First-principles data

Nb5CN4 (R-3m), at 15 GPa; r²SCAN; ΔV/V_0: -4.292 %
VTi2Si3C6 (P3m1), at 4 GPa; r²SCAN; ΔV/V_0: -1.937 %
C₈H₆O₄ (P-1, #2), at 1 GPa; r²SCAN+D3(BJ) (remark: doubtful: two programs disagree under rVV10); ΔV/V_0: -5.728 %
CaGaSn (P6₃/mmc, #194), at 3 GPa; r²SCAN; ΔV/V_0: -5.749 %